Calculated properties

r2SCAN predicts that TiMnRhGa [I-4m2] has a quadrupole coupling size (Ga) of 6.23 MHz and a highest NQR line (Ga) of 3.12 MHz.
r2SCAN gives AgWAsO$_6$ [P$\bar{3}$1c] a quadrupole coupling size (As) of 5.20 MHz, a highest NQR line (As) of 2.60 MHz, a field gradient Vzz (O) of 7.30 ×10²¹ V/m², a field gradient's asymmetry (O) of 0.58, a quadrupole coupling size (O) of 4.52 MHz and a highest NQR line (O) of 1.28 MHz.
r2SCAN predicts that HfZrCS [P6$_3$mc] has a quadrupole coupling size (Zr) of 2.89 MHz, a highest NQR line (Zr) of 0.867 MHz, a field gradient Vzz (C) of 0.42 ×10²¹ V/m², a field gradient's asymmetry (C) of 0.00, a field gradient Vzz (S) of 2.87 ×10²¹ V/m² and a field gradient's asymmetry (S) of 0.00.
r2SCAN gives CaAuAl [Pnma] a quadrupole coupling size (Al) of 3.08 MHz and a highest NQR line (Al) of 0.844 MHz.
r2SCAN+rVV10 gives C$_{14}$H$_{15}$NO$_3$S [P2$_1$] a quadrupole coupling size (S) of 5.80 MHz and a highest NQR line (S) of 2.95 MHz.
r2SCAN gives ZrInAl$_2$ [P4/mmm] a quadrupole coupling size (In) of 175 MHz, a highest NQR line (In) of 29.2 MHz, a field gradient Vzz (Al) of 2.32 ×10²¹ V/m², a field gradient's asymmetry (Al) of 0.14, a quadrupole coupling size (Al) of 8.24 MHz and a highest NQR line (Al) of 2.46 MHz.
r2SCAN+rVV10 predicts that La$_6$GeBi$_2$Te$_3$ [C2/m] has a quadrupole coupling size (Bi) of 43.7 MHz and a highest NQR line (Bi) of 7.26 MHz.
r2SCAN+rVV10 predicts that K$_2$USb$_2$S$_6$ [C2/m] has a quadrupole coupling size (Sb) of 37.6 MHz and a highest NQR line (Sb) of 10.2 MHz.
r2SCAN gives TaVSi [P4/nmm] a quadrupole coupling size (V) of 2.34 MHz, a highest NQR line (V) of 0.500 MHz, a field gradient Vzz (Si) of -0.79 ×10²¹ V/m² and a field gradient's asymmetry (Si) of 0.00.
r2SCAN predicts that VPtGa [P2$_1$/m] has a quadrupole coupling size (Ga) of 22.0 MHz and a highest NQR line (Ga) of 11.0 MHz.
r2SCAN predicts that Na$_3$PdIn$_3$O$_8$ [R$\bar{3}$m] has a quadrupole coupling size (In) of 163 MHz and a highest NQR line (In) of 27.0 MHz.
r2SCAN predicts that ScPd$_6$Bi [P4/mmm] has a quadrupole coupling size (Bi) of 78.3 MHz and a highest NQR line (Bi) of 13.0 MHz.